Calculated properties

With r²SCAN, we obtain for δ′-NbN (space group P6_3/mmc) (at 4 GPa) a resistivity times mean free path, ρλ (in the basal plane) of 28.33 10⁻¹⁶ Ω m² and a resistivity times mean free path, ρλ (along c) of 19.82 10⁻¹⁶ Ω m².

Calculations on ordered Mo0.75W0.25 (space group Fm-3m) with PET-OMAD-S (machine-learned potential) yield an energy of formation of 0.00 eV per atom.